* alpha-SnO (P4/nmm), sheet, 1 layer: PBE+D3(BJ) cleavage energy 0.55 J/m²
* β-Si₃N₄, neutral N vacancy defect (site 1 of 2), 42-atom cell: PBE0 computed widest gap near the Fermi level 3.193 eV, computed gap between filled and empty levels 0.000 eV, net spin moment of the cell 1 μB, largest spin moment on one atom 0.111 μB [experiment: undoped Si3N4 (amorphous): band gap = 5.0 eV (approximate value)]
* SnSiO₄ (#113): PW91 computed band gap 1.77 eV
* (010) Zr₃CN₂ surface (#71), 9.3 Å film: PW91 (remark: doubtful: it includes the strain energy of another functional's geometry) surface energy 1.41 J/m²
* Tl₂Ga₂SeS₃ (#28): PET-OMAD-S (machine-learned potential) highest zone-centre vibration of the computed cell 359.6 cm⁻¹
* Zr₂BC (#166), Ta on the Zr site, 1 in 14: PBE density of states within about 0.4 eV of the Fermi level 0.370 states/eV per atom
* (110) zinc-blende CuBr surface, 4.0 Å film: r2SCAN mean distance to the nearest neighbour 2.355 Å, distance between the film's outermost nuclei 2.325 Å, shortest distance between two atoms 2.355 Å
* (0001) delta-Ni₂Al₃ surface, 14.8 Å film: LDA work function 4.34 eV
* W₅S₆Se₄ (#8), neutral S vacancy defect (site 5 of 6), 30-atom cell: LDA computed widest gap near the Fermi level 0.525 eV, computed gap between filled and empty levels 0.525 eV
* InGa₃AsPSb₂ (#8): MACE-MPA-0 (machine-learned potential) volume 27.3 Å³ per atom
* Sr₂SeS (#129), neutral Sr vacancy defect (next to 1 S and 5 Se), 32-atom cell, from the pure elements: PBE+D3 (remark: doubtful: it includes the strain energy of another functional's geometry) formation energy 6.85 eV
* YSeH (#187), Bi on the Se site, 1 in 8: r2SCAN lattice constant a 3.853 Å, lattice constant c 4.010 Å, mean distance from the doped site to its 12 nearest neighbours 3.039 Å, change in volume per atom 3.119 %